Calculated properties

r²SCAN predicts that the (112̄0) surface plane of Pd₂AsTe [No. 187] (slab thickness = 9.9 Å) has a calculated band gap of 0.00 eV.